Ti(NMe2)4 adsorbed on bare Mo(110), molecularly adsorbed at 0.89 per nm² by rev-vdW-DF2 → d_min(Ti_ads-Mo_surf) 2.86 Å
amorphous In-Ga-Zn oxide (In:Ga:Zn = 1:2:1), Ga atom (bonded to 4 O; 2.47 Å from the defect) at interstitial H (charge -1; as a hydroxyl; nearest metals Zn at 2.3 Å, Zn at 2.4 Å, Ga at 2.5 Å, In at 2.7 Å and In at 3.0 Å) by r2SCAN (remark: such values missed their lab check; a learned potential made the glass; metals trap two of the electrons, and in HSE06 such forms are almost never as stable as charge +1) → ⁷¹Ga C_Q -13.8 MHz, quadrupolar asymmetry parameter ηQ 0.64
diamond cubic Si (Fd-3m), interstitial Nb, charge 0, spin 1/2, about C3v symmetry, nucleus: Si with 4 Si at 2.36 Å, 5.93 Å from the atom with the most spin, mean of 3 alike by HSE06 (remark: sensitive to the k-mesh; the isotropic part lacks core polarization) → ²⁹Si Fermi contact term -10.4 MHz, anisotropic HF interaction constant b for ²⁹Si (defined by A∥ = a + 2b) -0.69 MHz
rutile TiO2 with 1 Ba_Ti and 2 H_i per 16-f.u. cell, lowest-energy configuration found, relaxed to zero stress, space group P1, parent rutile axes with a ≤ b by r2SCAN+rVV10 (remark: not checked against measurements; the rutile cell is partly reconstructed; the rutile cell can't hold a distortion that may lower it) → unit-cell dimension a 4.632 Å, lattice parameter b 4.761 Å, c-axis lattice constant 3.025 Å, cell volume per formula unit 33.30 Å^3, maximum deviation of the cell angles from 90° 3.2 °
SiCl/CoSi2(110), Co/Si-terminated surface, 1.21 nm² surface supercell by rev-vdW-DF2 (remark: not checked against measurements; the surface itself rearranges; at best metastable in rev-vdW-DF2; a forced packing, past saturation) → adsorbate formation energy, averaged over all adsorbates at 10.7/nm², with respect to SiH4(g), HCl(g) and H2(g) -1.09 eV
N2 adsorbed on hydroxylated anatase TiO2(001), with 4.7 terminal OH per nm², coverage 0.78 per nm², intact by HSE06-D3//r2SCAN+rVV10 (remark: not checked against measurements; the real surface's reconstruction is left out) → ΔE_ads (negative means binding) -0.21 eV
aqueous [In(C3H6NO2)(H2O)4]²⁺, octahedral, singlet, ligand bound by 1 amine N and 1 carboxyl O; ligand, in any protonation state: L-alaninate by ωB97M-V/SMD//B3LYP-D4 with 12 explicit outer waters → net intrinsic atomic orbital charge of the outer-sphere water molecules 0.72 e
gas-phase ion-pair formation e⁻ + Sr(allyl) → Sr⁺ + allyl⁻ + e⁻ by CCSD(T)//ωB97X-D3(BJ) (remark: not checked against measurements) → thermodynamic threshold energy at 0 K 6.71 eV
amorphous InZnO_x (In/Zn = 2/1), H atom (neighbours In at 1.87 Å (which has 5 O), In at 2.11 Å (5 O); nearest O at 2.40 and 2.50 Å) at an O vacancy holding one H (charge 0; as H on metal; the missing O was bonded to 4 In; nearest metals In at 2.0 Å, In at 2.2 Å, In at 2.2 Å, In at 2.7 Å and Zn at 3.6 Å) by HSE06 on r2SCAN geometries (remark: a learned potential made the glass; it may ionize in a larger cell; this form is never the stable one in HSE06) → spin-up minus spin-down s-electron count in the atomic PAW sphere 0.006 electrons
aqueous etch step in which F⁻ breaks the Ge-O bond of Ge(OH)3-OH, plus 3 explicit H2O, etchant conc. 1 M, proceeding associatively on a path other than the lowest found by LC-ωPBE-D3(BJ)/SMD//B3LYP-D4 (remark: this method missed its lab check) → Δ‡G at 25 °C (greatest increase from the reactants or any preceding local minimum) 80.3 kJ mol⁻¹
polar orthorhombic ZrO2 with Sn substituting for 3.12% of the cations, stress-free boundary conditions, one quasirandom Zr31SnO64 simulation cell, whole-cell polarization switching that swaps polar and spacer layers by r2SCAN+rVV10 (remark: not checked against measurements) → ΔE(reversed − initial), same dopant site occupancy -0.1 meV per formula unit, half the switched polarization along c 52.7 μC/cm2
bare W(110), Si atom (bonded to 3 H and N, and to 2 W of the surface) of intact adsorbed trisilylamine, coverage 0.88 per nm² by PBEsol ΔSCF on r2SCAN+rVV10 geometries (remark: not checked against measurements; partly dissociated, with a bond stretched by over 18%; at best metastable, as a reacted form is lower) → Si 2p3/2 core-electron binding energy shift (ΔCEBE) relative to Si attached to 3 H and N in an isolated SiH3(NSi2H6) molecule, once the adsorbate-free surface's work function is added -1.69 eV
amorphous-phase Si4O5N2, reaction Si-N + HF → Si-F + H-N of one molecule with one Si-N bond, for one typical Si–N bond of length 1.73 Å, Si bound to 2 O and 2 N, departing N bound to 3 Si, Si–N–Si angles of 107° and 129° to this bond by r2SCAN+rVV10 (remark: a learned potential made the glass) → zero-point shift in the energy of the molecular precursor state at the bond (free gas and empty glass as reference) 0.08 eV
gaseous IrHF5 by ωB97M-V//PBE0-D3(BJ) → spin-state splitting EBS-doublet − E_quartet 52.6 kJ mol⁻¹
alpha-cristobalite SiO2 (101) surface, single silanol coverage 4.9 /nm², reaction O-H* + SiCl4 → O-SiCl3* + HCl (first ligand exchange), surface cell area 1.63 nm² by HSE06-D3(BJ)//r2SCAN+rVV10 (remark: not checked against measurements) → E_ads before reaction (negative = bound) -0.49 eV, net reaction energy including product desorption, from separated reactants to separated products -0.56 eV, ΔE_rxn from the separated reactants to the adsorbed products, prior to desorption -1.02 eV, desorption energy of the gas-phase product 0.46 eV
clean Si(001)-(2×1), reaction PH3(g) → PH2* + H* (dissociative adsorption; PH2 goes to the Si atom and H to the As atom) at the two atoms of one dimer (bare Si and bare As), surface cell area 2.36 nm² by r2SCAN+rVV10 → zero-point energy correction to the transition-state energy relative to the separated reactants -0.01 eV, zero-point vibrational contribution to the energy of reaction, with the separated reactants as the zero of energy and the product as the final state 0.05 eV
Pt(CH2CHCH2)(CH2CCH2) on the (111) surface of platinum by RPBE//rev-vdW-DF2 (remark: the same calculation in rev-vdW-DF2 missed its lab check) → formation energy (reference species: Pt(s), CH4(g), H2(g)) 6.99 eV
polar orthorhombic (Pca21) ZrO2 with Ga on 3.12% of the cation sites and F on 1.56% of the anion sites, stress-free, one quasi-random Zr31GaO63F cell, uniform polarization reversal with oxygen crossing the cation planes, through Pbcm by LDA (remark: the same calculation in r2SCAN+rVV10 missed its lab check; real films switch at far lower fields) → ideal coercive field from the steepest point of the switching energy profile, forward 12.7 MV/cm, intrinsic Ec from the steepest slope of the path (backward) 12.7 MV/cm
cubic cobalt silicide (CoSi) (P2_13), free-standing 1.08 nm diameter [100] nanowire, 38-atom Co19Si19 repeat unit by RPBE on rescaled r2SCAN geometries (remark: functionals differ widely on its moments) → N(EF) 0.717 states/(eV atom)
gas-phase dissociative electron attachment e⁻ + Mo(EtCp)(CO)2 → Mo(CO)2 + EtCp⁻ by B2GP-PLYP-D3(BJ)//ωB97X-D3(BJ) (remark: not checked against measurements; a ground state's spin is unsure) → thermodynamic threshold energy at 0 K 2.93 eV
wurtzite BeO (P63mc), F on O's site next to a vacancy of O, charge +1 by r2SCAN → Q_Be (Bader, single atom at r = 1.2 Å from the defect centre) 0.37 e, Q_Be (Bader, single atom at r = 1.9 Å from the defect centre) 1.73 e, q_Bader(Be) averaged over 2 atoms 2.1 Å from the defect center 1.65 e, q_Bader(O) averaged over 4 atoms 2.3 Å from the defect center -1.73 e, q_Bader(Be) averaged over 2 atoms 2.7 Å from the defect center 1.73 e, Q_Be (Bader, single atom at r = 2.9 Å from the defect centre) 1.66 e
gas-phase dissociative ionization e⁻ + CoCl2(tmeda) → CoCl2⁺ + tmeda + 2 e⁻, tmeda: tetramethylethylenediamine by r2SCAN-D4//ωB97X-D3(BJ) (remark: not checked against measurements) → thermodynamic threshold energy at 0 K 12.19 eV
an isolated pair of neutral He and Ti atoms, lowest electronic state found by scalar-relativistic r2SCAN → HOMO energy at 1.2 Å -2.65 eV, HOMO energy at 1.3 Å -2.74 eV, HOMO energy at 1.4 Å -2.81 eV, HOMO energy at 1.5 Å -2.85 eV, HOMO energy at 1.6 Å -2.87 eV, HOMO energy at 1.8 Å -2.88 eV
a-Al2O3 (7.2 OH/nm²), reaction Ru(tmm)(CO)3 → Ru(tmm)(CO)2* + CO (Ru(tmm)(CO)3 = tricarbonyl(trimethylenemethane)ruthenium) at a full inhibitor layer of aniline (bound by aniline + OH* → C6H6N* + H2O; 4.5 per nm²), less one molecule per cell,, supercell area 1.11 nm², p_gas = 10 Pa by transition-state theory on optB88-vdW//r2SCAN+rVV10 (remark: not checked against measurements; from a constrained structure, not a true saddle; one patch of a glass that a learned potential made; the slab has a lower form; with estimated vibrations) → log10(k/s⁻¹) from the adsorbed state at 250 °C -19.6
underdense amorphous InGaZnO4 of density 4.75 g/cm³, O vacancy holding two H (charge +1; as H2; the missing O was bonded to 2 In, 1 Ga and 1 Zn; nearest metals Zn at 2.2 Å, Ga at 2.3 Å, In at 2.6 Å, In at 2.6 Å and Ga at 3.2 Å) by HSE06 (remark: not checked against measurements; a learned potential made the glass) → energy with respect to the mean of the two adjacent charge states (positive means this state is never stable) 1.71 eV
amorphous Si3N4 with 4.3 F and 4.3 NH per nm², band of the bend of NH bonded to two Si (mixed with the antisymmetric Si-N stretch of NH bonded to two Si; the higher in wavenumber of 2 such; 4 modes per cell), 1.2 nm² cell by r2SCAN+rVV10 (remark: such values missed their lab check in r2SCAN+rVV10; one small patch, and a learned potential made the glass) → harmonic wavenumber of the lowest mode in the band 1080 1/cm, highest harmonic frequency in the band 1150 1/cm, harmonic frequency ω seen with the IR field perpendicular to the surface plane 1131 1/cm, harmonic wavenumber ν̃ probed by an in-plane electric field 1113 1/cm
rhombohedral calcium silicide (CaSi2) (R-3m), point defect Ca_{i}, interstitial void site, not a split interstitial, lowest-energy configuration found by RPBE + dilute-defect thermodynamics with r2SCAN vibrations (remark: not checked against measurements) → log10 of the equilibrium defect site fraction (per lattice site) at 400 °C, on-stoichiometry -27.1, log10 of the equilibrium defect site fraction (per lattice site) at 400 °C, 0.2 at.% Ca excess -20.8, log10 of the equilibrium defect site fraction (per lattice site) at 400 °C, 0.2 at.% Si excess -30.2
Y in place of Hf paired with a vacancy of O at the 180° domain wall on (100) in polar orthorhombic (Pca21) HfO2, with the tetragonal pattern reversed and the polar layers in register, charge +1, defect at (0, 0, 0) and (0.25, -0.25, 0.25) of the non-polar parent's cell, 3-fold O site, one defect per 51 Å² of wall, wall moving with oxygen crossing the cation plane by PBEsol on r2SCAN+rVV10 geometries (remark: not checked against measurements) → barrier to domain-wall motion in the defect-free reference, same wall area 0.103 eV
amorphous In-Ga-Zn oxide (In:Ga:Zn = 2:1:2), O atom (bonded to 1 In, 1 Ga and 2 Zn; 3.99 Å from the defect) at interstitial H (charge -1; as H on metal; nearest metals Ga at 1.6 Å, Ga at 2.1 Å, Zn at 2.9 Å, Ga at 3.2 Å and Ga at 3.2 Å) by r2SCAN (remark: not checked against measurements; a learned potential made the glass; usually not the lowest form at this charge; without the cell's charged background, about 0.2 eV higher per unit of positive charge; with the core hole its sign may differ) → initial-state O 1s core-level binding energy shift relative to the O average in the defect-free film 0.02 eV, O 1s binding energy shift without final-state effects, relative to the same atom in the absence of the defect -0.21 eV
cubic NiAl intermetallic (Pm-3m), Co diffusion via vacancies, on the Al sublattice, in a pair with one Al vacancy by PBEsol on r2SCAN geometries (remark: not checked against measurements) → solute–vacancy binding enthalpy at 0 K (positive when the pair is bound) 0.09 eV
isolated system of one neutral potassium atom and one neutral tellurium atom, lowest state found, head-on (180° c.m. scattering), c.m. energies by scalar-relativistic ωB97M-V (remark: not checked against measurements) → minimum interatomic separation R_min in a collision at 1000 eV 0.603 Å, minimum interatomic separation R_min in a collision at 3000 eV 0.4091 Å
a-In–Ga–Zn–O with cation ratio In:Ga:Zn = 5:1:6, In atom (bonded to 6 O; 3.76 Å from the defect) at an O vacancy holding one H (charge +1; as H on metal; the missing O was bonded to 1 In, 1 Ga and 1 Zn; nearest metals Ga at 1.8 Å, Zn at 2.0 Å, In at 2.5 Å, Zn at 3.3 Å and In at 3.8 Å) by r2SCAN (remark: such values missed their lab check, which had only other elements; a learned potential made the glass; the sign means little, as η is near 1) → C_Q(¹¹⁵In) 181 MHz, quadrupolar asymmetry parameter ηQ 0.92